compound	space group	case	method	remark	result
Al7 Ba2 Zn1	#115	point defect Sr_Ba, 1/8 substitution	r2SCAN meta-GGA	-	substitution energy E_sub 0.1 eV
Ga1 Ru4 Sc5	#123	-	DFT-LDA	doubtful: it includes the strain energy of another functional's geometry	formation energy -0.6 eV per atom
Ru2PtNiSi4	Amm2	-	DFT (PBEsol)	-	calculated band gap 0.0 eV
Ta6NbCo6	R-3m	-	MACE-MPA-0 (machine-learned potential)	-	second-order elastic constant C44 61.17 GPa; ν (Hill average) 0.342; longitudinal sound velocity v_l (polycrystalline) 5.007 km/s; transverse acoustic velocity v_T in polycrystalline form 2.457 km/s; θ_D^el 337.3 K
Ba1 Ge1 Pd1 Si2	#107	point defect Pd_Si^0, 45-site supercell	r2SCAN meta-GGA	-	mean density of states in a window of roughly ±0.4 eV centred on E_F 0.337 states/eV per atom
C2 N2 Nb1 Ti3	#160	-	r2SCAN meta-GGA	-	length of lattice vector a 3.060 angstrom; c-axis lattice parameter 29.96 angstrom; mass per unit volume 5.917 g cm⁻³; mean nearest-neighbour distance 2.143 angstrom; shortest interatomic distance 2.118 angstrom
Hf1 Mg1 N2	#141	point defect Ca_Mg, x_Ca = 10%	mBJ	-	calculated largest spacing between adjacent energy levels near the Fermi level 1.919 eV; calculated E_LUMO − E_HOMO 1.919 eV
Bi4 La3 Lu1 O4 S8	#107	-	r2SCAN+D3(BJ)	-	directionally averaged hole effective mass (harmonic mean) 0.228 m0; ΔE_mix vs. P4/nmm LuOBiS2 and P4/nmm LaOBiS2 4.834 meV/atom
Hf2Nb2TiC5	R3m	W substituting for Ti, 1 in 4	optB88-vdW	-	mean density of states in a window of roughly ±0.4 eV centred on E_F 0.295 states/eV per atom
2H delafossite CuAlO2(10-10) surface	-	4.9 Å thick	PET-OMAD-S (machine-learned potential)	-	γ_surf 1.0 J m-2
Cs2 Sb1 Tl1	#44	-	HSE06 hybrid DFT	-	calculated minimum direct band gap 0.894 eV
C3 P1 Zr4	#166	-	r2SCAN meta-GGA	-	length of lattice vector a 3.408 angstrom; c-axis lattice parameter 34.27 angstrom
Fe4 Nb3 P4 Zr1	#6	-	HSE06 hybrid DFT	-	formation energy -0.6 eV per atom
CsCl-type PdCu	-	point defect Pt_Pd, 1/16 substitution	DFT (PBEsol)	-	length of lattice vector a 2.963 angstrom; ⟨d_NN⟩ (dopant site, 8-fold coordination) 2.567 angstrom; change in cell volume per atom 0.089 %
Au1 Sn3 Te4	#160	point defect C_i^0, 32-atom cell, chemical potentials of the pure elements	DFT (PBEsol)	-	E_f 3.8 eV
YWN2	Pnma	(001) surface, 10.4 Å film	BEEF-vdW	doubtful: it includes the strain energy of another functional's geometry	γ_surf 2.3 J m-2
RbKAg2Te2	P-3m1	Pb substituting for Ag, 1 in 8	revPBE0	-	calculated largest spacing between adjacent energy levels near the Fermi level 1.239 eV; calculated E_LUMO − E_HOMO 1.239 eV; total spin magnetic moment of the cell 1 Bohr magnetons; highest spin moment of any atom 0.287 Bohr magnetons
Ba2 Mo1 O6 Y1	#225	point defect Co_Y, 1/4 substitution	r2SCAN meta-GGA	doubtful: the cells may be in different spin or electronic states, so their differences needn't come from the stated change	substitution energy E_sub 5.3 eV
Br3 Cl2 Cs2 Ge1 I1	#8	-	DFT (PBEsol)	-	formation energy -1.3 eV per atom
Co1 Ge2 Ni1 Pd2	#115	-	DFT (PBEsol)	-	mean density of states in a window of roughly ±0.4 eV centred on E_F 0.537 states/eV per atom; ΔE_mix vs. P4/nmm PdNiGe and P4/nmm PdCoGe -13.98 meV/atom
Al1 B4 Mg1(11-20) surface	#191	7.6 Å thick	PET-OMat-S (machine-learned potential)	-	γ_surf 2.4 J m-2
MgInVO4	Imma	-	r2SCAN meta-GGA	-	mean density of states in a window of roughly ±0.4 eV centred on E_F 0.140 states/eV per atom; DOS spin polarization near E_F 100 %; highest spin moment of any atom 1.859 Bohr magnetons
ordered ZnSe0.6Te0.4(11-20) surface	#160	8.2 Å thick	r2SCAN meta-GGA	-	γ_surf 0.3 J m-2
Ag1 La3 O6(110) surface	#10	9.5 Å thick	r2SCAN meta-GGA	-	electron affinity χ 4.2 eV